* amorphous In-Zn-O with In:Zn = 1:2, interstitial H (charge -1; with two electrons trapped on metals): r2SCAN meta-GGA (remark: not checked against measurements; a learned potential made the glass; with the core hole its sign may differ; most sites may ionize in a larger cell; most sites include a lasting rearrangement of the glass; most sites are probably less stable than at charge +1) scatter (1σ) of the initial-state O 1s binding-energy shift (among 29 sites, each averaged over the O other than a hydroxyl's within 4 Å of the defect, relative to the same atoms without it) 0.09 eV